Computed values

Q: What does r²SCAN give for Ag (Fm-3m) (in shear on (111) along [11-2], other stresses relaxed) (remark: not checked against measurements; so low a stress is rough, and there may be a later peak)?
A: The engineering shear strain γm corresponding to the stress maximum is 14 %.

Q: What does RPBE give for Fe (Im-3m, No. 229) ((112)[-1-11] shear loading, all other σij = 0) (remark: not checked against measurements; functionals differ widely for this metal)?
A: The engineering shear strain γm corresponding to the stress maximum is 14 %.

Task: estimate the r²SCAN result for SrTiO3 (Pm-3m) (cubic perovskite structure, in shear on (110) along [001], other stresses relaxed) (remark: not checked against measurements; in r2SCAN the structure is unstable, or nearly so, even before it's strained; another distortion may set in much earlier; earlier instabilities weren't tested).
Answer: engineering shear strain γm corresponding to the stress maximum 42 %

Q: What does RPBE give for Au (Fm-3m) (in shear on (110) along [1-10], other stresses relaxed) (remark: not checked against measurements; so low a stress is rough, and there may be a later peak)?
A: The engineering shear strain γm corresponding to the stress maximum is 14 %.

Q: What does RPBE give for Al2O3 (R-3c, No. 167) (corundum-type, under pure shear stress along [2-1-10] on (0001)) (remark: not checked against measurements)?
A: The engineering shear strain γm corresponding to the stress maximum is 16.1 %.

Task: estimate the r²SCAN result for ZnO (P6_3mc, No. 186) (wurtzite-type, sheared along [2-1-10] on (0001) with the remaining stresses relaxed to zero) (remark: not checked against measurements).
Answer: engineering shear strain γm corresponding to the stress maximum 26.7 %

Q: What does PBEsol give for TaLiO3 (R3c, No. 161) (structure type LiNbO3, shear plane (0001), shear direction [2-1-10], other σij = 0) (remark: not checked against measurements)?
A: The engineering shear strain γm corresponding to the stress maximum is 14 %.

Q: What does PBEsol give for CaF2 (Fm-3m, No. 225) (fluorite structure, (111)[11-2] shear, other stress components relaxed) (remark: not checked against measurements; in r2SCAN an instability sets in before the peak)?
A: The engineering shear strain γm corresponding to the stress maximum is 23.2 %.

Task: estimate the PBEsol result for Cu (Fm-3m, No. 225) ((001)[110] shear loading, all other σij = 0) (remark: not checked against measurements; in r2SCAN an instability sets in before the peak).
Answer: engineering shear strain γm corresponding to the stress maximum 21 %

Q: What does RPBE give for Si3N4 (P63/m) (β-Si3N4-type structure, in shear on (01-10) along [0001], other stresses relaxed) (remark: not checked against measurements)?
A: The engineering shear strain γm corresponding to the stress maximum is 23.5 %.

Q: What does PBEsol give for La2O3 (P-3m1, No. 164) (A-type structure, in shear on (0001) along [-12-10], other stresses relaxed) (remark: not checked against measurements; another distortion may set in much earlier; the functionals may not fail in the same way; the indices depend on the axes' setting, which may be turned 180° about c from the usual one)?
A: The engineering shear strain γm corresponding to the stress maximum is 17.5 %.

Q: What does r²SCAN give for Ti (P6_3/mmc, No. 194) ((10-10)[-12-10] shear loading, all other σij = 0) (remark: not checked against measurements; in r2SCAN the structure is unstable, or nearly so, even before it's strained; sensitive to the electronic smearing; earlier instabilities weren't tested)?
A: The engineering shear strain γm corresponding to the stress maximum is 10.5 %.